Computed values

Q: What does r2SCAN+rVV10 give for CsNiCl3-type CsCdBr₃?
A: The magnetic moment is 0.00 Bohr magnetons per atom.